Formula & Case & Functional & Remark & Result \\
\hline
amorphous InGaZnO4 of low density (5.24 g/cm³) & In atom (bonded to 5 O; 3.79 Å from the defect) at an O vacancy holding two H (charge 0; as two H on metals; the missing O was bonded to 1 In, 1 Ga and 1 Zn; nearest metals Ga at 1.7 Å, Zn at 1.8 Å, In at 2.7 Å, Zn at 2.8 Å and In at 3.5 Å) & HSE06 on r²SCAN geometries & such values missed their lab check, which had only other elements; a learned potential made the glass & quadrupole coupling C_Q of ¹¹⁵In 282 MHz \\
methylated amorphous SiO2 (a model of SiOCH), with 2.8 Si-CH3 and 1.4 OH per nm² & reaction C2F3O2* + H2 → CF3COOH + H* at a full inhibitor layer of CF3COOH (bound by CF3COOH + OH* → C2O2F3* + H2O; 0.7 per nm²), 1.45 nm² cell & ωB97M-V//r²SCAN+rVV10 & r2SCAN+rVV10 missed its lab check on layers' densities and losses; one patch of a glass that a learned potential made; the slab may have a lower form & activation barrier (from the adsorbed state) 2.03 eV; transition-state energy (relative to the separated reactants) 1.93 eV; reaction energy (from the separated reactants to the adsorbed products) 0.70 eV; reaction energy (from the separated reactants to the separated products) 1.09 eV; desorption energy of the gaseous product 0.39 eV \\